DFT results

crystal	case	theory	remark	quadrupole coupling C_Q of ¹⁷O [MHz]
low-density amorphous InGaZnO4 (5.24 g/cm³)	O atom (bonded to 1 In, 1 Ga and 2 Zn; 2.98 Å from the defect) at an O vacancy holding one H (charge +1; as H on metal; the missing O was bonded to 1 In, 1 Ga and 1 Zn; nearest metals Zn at 1.9 Å, In at 2.2 Å, Zn at 2.7 Å, Ga at 2.9 Å and In at 3.2 Å)	LAK on r²SCAN geometries	such values missed their lab check; a learned potential made the glass	-1.52